211 MAX phase vanadium aluminum carbide
functional: BLYP
volume per atom: 12.5 Å³ per atom

ordered Ba₀.₅Sr₀.₅Al₄ (Cmmm)
functional: DFT (PBEsol)
volume per atom: 22.3 Å³ per atom

ordered InP₀.₄As₀.₆ (R3m), +1.5% equibiaxial strain in (112̄0)
functional: GFN1-xTB (tight binding)
volume per atom: 27.8 Å³ per atom

Mg₆O₇Zn (R3̄m)
functional: PET-MAD-S 1.6+D3(BJ) (machine-learned potential)
volume per atom: 9.2 Å³ per atom